Computed values

When the (110) surface plane of NiBi (nickel bismuthide) (space group Cmcm) (Bi termination above Ni) is calculated with r²SCAN, the mean tensile surface stress (τ11 + τ22)/2 is -1.2 N/m. We ran r²SCAN on the (11-20) surface plane of MgRh6As4 (magnesium rhodium arsenide) (space group P-6m2) (RhAs termination above Rh) and found that its mean tensile surface stress (τ11 + τ22)/2 is 1.7 N/m. We ran r²SCAN on the (100) surface of LaCoIn5 (space group P4/mmm) (ending in half a plane of In over LaCoIn2) and found that its mean tensile surface stress (τ11 + τ22)/2 is 0.8 N/m. We ran r²SCAN on the (001) surface plane of intermetallic LaY4In5 (space group P4/mmm) (a half layer of La termination above In) and found that its mean tensile surface stress (τ11 + τ22)/2 is 0.9 N/m. When the (112) surface of BaAl4 (space group I4/mmm) (ending in Al over BaAl2) is calculated with r²SCAN, the mean tensile surface stress (τ11 + τ22)/2 is 1.3 N/m. When the (110) surface of LuMoO4 (space group C2/c) (ending in LuO over O) is calculated with r2SCAN+U, the mean tensile surface stress (τ11 + τ22)/2 is 1.2 N/m. When the (112) surface plane of BaLa2MnS5 (barium lanthanum manganese sulfide) (space group I4/mcm) (a half layer of Mn2S2 termination above S) is calculated with r²SCAN, the mean tensile surface stress (τ11 + τ22)/2 is 0.3 N/m. We ran r²SCAN on the (001) surface plane of intermetallic Pd2Be (space group I4/mmm) (Pd termination above Be) and found that its mean tensile surface stress (τ11 + τ22)/2 is 1.1 N/m. When the (110) surface plane of intermetallic Mg4RhCu (space group I422) (a half layer of Mg termination above Mg) is calculated with r²SCAN, the mean tensile surface stress (τ11 + τ22)/2 is 0.5 N/m. We ran r²SCAN on the (100) surface plane of CaCu4P2 (calcium copper phosphide) (space group P42/mnm) (a half layer of Ca termination above Cu) and found that its mean tensile surface stress (τ11 + τ22)/2 is -0.1 N/m. We ran r²SCAN on the (001) surface plane of CaRu2Ge2 (calcium ruthenium germanide) (space group I4/mmm) (a half layer of Ca termination above Ge) and found that its mean tensile surface stress (τ11 + τ22)/2 is 1.0 N/m. When the (001) surface of La3Ni4Al2 (space group C2/m) (ending in La over Ni) is calculated with r²SCAN, the mean tensile surface stress (τ11 + τ22)/2 is 1.0 N/m. When the (110) surface of Y11In6Ge4 (space group I4/mmm) (ending in half a plane of Ge over 2 In) is calculated with r²SCAN, the mean tensile surface stress (τ11 + τ22)/2 is 0.6 N/m. When the (100) surface plane of α-zirconium diantimonide (Sb termination above Zr) is calculated with r²SCAN, the mean tensile surface stress (τ11 + τ22)/2 is 0.7 N/m. When the (14-50) surface plane of intermetallic Zr3Pt4 (space group R-3) (Pt termination above Zr) is calculated with r²SCAN, the mean tensile surface stress (τ11 + τ22)/2 is 3.2 N/m. We ran r²SCAN on the (112) surface plane of LaNiCuSi2 (lanthanum nickel copper silicide) (space group P4/nmm) (Ni termination above Si) and found that its mean tensile surface stress (τ11 + τ22)/2 is 0.5 N/m. When the (110) surface of Ga4SnSb2Se (space group I-42m) (ending in half a plane of Ga2Sb2 over Ga2SnSe) is calculated with r2SCAN+rVV10, the mean tensile surface stress (τ11 + τ22)/2 is 1.6 N/m. When the (110) surface plane of intermetallic Ni2CuAl3 (space group P4/mmm) (Ni2CuAl3 termination above Ni2CuAl3) is calculated with r²SCAN, the mean tensile surface stress (τ11 + τ22)/2 is 3.4 N/m. We ran r²SCAN on the (010) surface plane of Pt3V2S8 (platinum vanadium sulfide) (space group Pbam) (S termination above Pt and S) and found that its mean tensile surface stress (τ11 + τ22)/2 is 0.2 N/m. When the (101) surface of Ca5Au3 (space group I4/mcm) (ending in half a plane of Ca over Ca and Au) is calculated with r²SCAN, the mean tensile surface stress (τ11 + τ22)/2 is 0.7 N/m. When the (010) surface of MgHg2Se3 (space group Imm2) (ending in HgSe over MgSe) is calculated with r2SCAN+rVV10, the mean tensile surface stress (τ11 + τ22)/2 is 0.1 N/m. We ran r²SCAN on the (0001) surface plane of intermetallic SrYPd4In2 (space group P-6m2) (a half layer of Sr termination above Pd) and found that its mean tensile surface stress (τ11 + τ22)/2 is 0.5 N/m. When the (010) surface plane of C6H12ClCuNO5 (space group Cc) (H termination above Cl, O, CuCH2, H, OH, N, O, C, C and C2H2) is calculated with r2SCAN+rVV10, the mean tensile surface stress (τ11 + τ22)/2 is 0.0 N/m. When the (10-10) surface plane of SrRh2O6 (strontium rhodium oxide) (space group P-31m) (a half layer of SrO2 termination above Rh) is calculated with r²SCAN, the mean tensile surface stress (τ11 + τ22)/2 is -1.0 N/m. We ran r²SCAN on the (001) surface plane of LaGe5 (lanthanum germanide) (space group Immm) (2 Ge termination above LaGe) and found that its mean tensile surface stress (τ11 + τ22)/2 is 0.7 N/m. We ran r²SCAN on the (100) surface plane of B2 YbCd (a half layer of Cd termination above Yb) and found that its mean tensile surface stress (τ11 + τ22)/2 is 0.2 N/m. When the (20-1) surface plane of Tl2Sn2S3 (thallium tin sulfide) (space group C2/c) (TlSnS termination above S) is calculated with r2SCAN+rVV10, the mean tensile surface stress (τ11 + τ22)/2 is 0.3 N/m. When the (100) surface plane of Chevrel-phase CuMo3S4 (space group P-1) (S termination above Cu) is calculated with r²SCAN, the mean tensile surface stress (τ11 + τ22)/2 is 0.1 N/m. When the (310) surface plane of intermetallic Eu3Ag2 (space group P4/mbm) (Ag termination above 2 Eu) is calculated with r²SCAN, the mean tensile surface stress (τ11 + τ22)/2 is 0.3 N/m. When the (110) surface plane of Heusler Pd2HfSn (Pd2HfSn termination above Pd2HfSn) is calculated with r²SCAN, the mean tensile surface stress (τ11 + τ22)/2 is 2.5 N/m. When the (20-1) surface of Ca2Bi2O2S3 (space group C2/m) (ending in S over Bi) is calculated with r²SCAN, the mean tensile surface stress (τ11 + τ22)/2 is 0.7 N/m. When the (100) surface plane of TiRuO4 (titanium ruthenium oxide) (space group Cmmm) (O termination above TiRuO2) is calculated with r²SCAN, the mean tensile surface stress (τ11 + τ22)/2 is 1.1 N/m.